According to HSE06, the point defect Si_Mg in magnesium silicon phosphide (MgSiP₂) [Pna2₁] (remark: further charges may be stable) has a (2+/+) charge transition level above the VBM of 1.31 eV, a (2+/+) charge transition level below the CBM of 1.23 eV, a (+/0) charge transition level above the VBM of 1.59 eV and a (+/0) charge transition level below the CBM of 0.96 eV. According to DD-RSH-CAM, S vacancy in La3SbS6 [Cmc21] (site 8b at 0.16 0.24 0.78) (remark: further charges may be stable) has a (2+/0) charge transition level above the VBM of 1.12 eV and a (2+/0) charge transition level below the CBM of 1.07 eV. At the r2SCAN with HSE06 band edges level, interstitial O in zinc-blende GaAs [F-43m] (remark: further charges may be stable) shows a (0/2−) charge transition level above the VBM of 1.10 eV and a (0/2−) charge transition level below the CBM of 0.25 eV. According to HSE06, the (N_O–Mg_Zn) defect complex in IGZO (InGaZnO₄) [P2/m] (long-range-ordered alloy) has a (0/−) charge transition level above the VBM of 2.04 eV and a (0/−) charge transition level below the CBM of 0.94 eV.